compound, symmetry, case, functional, remark, minimum distance from P to its nearest neighbors [Å], largest P–ligand distance in the first coordination shell [Å]
monoclinic Zn₄AsPN₆, Cm, -, DFT-r2SCAN, -, 1.620, 1.717
GaAl3PAs3, Cm, -, DFT-r2SCAN, -, 2.380, 2.400
monoclinic elemental phosphorus, P2/m, -, r2SCAN+D3(BJ), -, 2.208, 2.248
monoclinic IrSbP, P2₁/c, -, DFT-r2SCAN, -, 2.353, 2.556
monoclinic indium gallium aluminum phosphide (In₃GaAlP₅), Cm, -, DFT-r2SCAN, -, 2.360, 2.570
Hg3In3As2PSe3, Cm, -, DFT-r2SCAN, -, 2.484, 2.563
monoclinic In₅P₄Sb, Cm, -, DFT-r2SCAN, -, 2.553, 2.582
monoclinic Mg₂Si₂PSbAs₂, C2, -, DFT-r2SCAN, -, 2.264, 2.540
monoclinic vanadium tetraphosphide, C2/c, -, DFT-r2SCAN, -, 2.212, 2.422
GaAlB2P4, Pm, -, DFT-HSE06, -, 1.964, 2.359
Ti4PAsBiSb, P2/m, -, DFT-r2SCAN, -, 2.391, 2.430
trigonal KMgPCl₆, P312, under biaxial strain of +3.6% in the (10-10) plane, DFT-r2SCAN, doubtful: two programs disagree under PBEsol, 2.271, 2.635